DFT results

| Formula | System | Functional | Remark | Result |
|---|---|---|---|---|
| Zr–O bond cleavage by F⁻ in the zirconium silicate cluster model Zr(OH)3-OSi(OH)3 in aqueous solution | 3 additional explicit water molecules, 1 M etchant, pathway in which the metal first binds the incoming group | PBE0-D3(BJ)/SMD//B3LYP-D4 | this method missed its lab check; includes the metal's uptake of water; the metal may hold too few waters; forms with a further bridge, which can be much lower, were left out | Gibbs energy change ΔG for forming the prereaction complex from the separated reactants at 25 °C -29.4 kJ mol⁻¹; Gibbs free energy of the first transition state (Zr-F bond formation) relative to the separated reactants at 25 °C 3.3 kJ mol⁻¹; free energy of intermediate 1 (bond not yet cleaved, new ligand other than water bound to the metal) at 25 °C with respect to the separated reactants -50.1 kJ mol⁻¹; G(TS2, 2 H transfers) − G(separated reactants) at 25 °C -16.9 kJ mol⁻¹; relative free energy of the bond-intact second intermediate bearing a new non-aqua ligand on the metal (25 °C, sum of isolated reactants set to zero) -23.6 kJ mol⁻¹; TS3 free energy vs. free reactants (Zr-O bond rupture, 25 °C) -7.6 kJ mol⁻¹ |
| gas-phase ion-pair formation e⁻ + Te(iPr)Cl → Te(iPr)⁺ + Cl⁻ + e⁻ | - | B2GP-PLYP-D3(BJ)//ωB97X-D3(BJ) | not checked against measurements | reaction threshold energy from thermochemistry at 0 K 7.15 eV |